First-principles data

Zn3CSe (R32); DFT-LDA (remark: doubtful: it includes the strain energy of another functional's geometry); formation enthalpy 0.21 eV/atom
HfTiSiGe (Pm); DFT-LDA; formation enthalpy -0.77 eV/atom
MnPtPdNi (Pmmm); DFT (PBEsol); formation enthalpy -0.20 eV/atom
Cd4ZnTe5 (Imm2); DFT-LDA (remark: doubtful: it includes the strain energy of another functional's geometry); formation enthalpy -0.33 eV/atom